Computed values

## rhombohedral MoHf$_2$S$_6$ (R-3, No. 148), P = 2 GPa
LDA (VWN) results
net magnetic moment: 0.11 μB/atom